r2SCAN+rVV10 predicts that As₄S₅ (tetraarsenic pentasulfide) in #11 has a bulk modulus of 14 GPa.

DFT-r2SCAN predicts that the Fe-Ni compound Fe₅Ni₄ in #139 has a bulk modulus of 192 GPa.

DFT-r2SCAN gives As₂Ca₂Cd₂Se₂Yb in #166 a bulk modulus of 54 GPa.

r2SCAN+U gives CuBe₄O₅ (copper beryllium oxide) in #131 a bulk modulus of 213 GPa.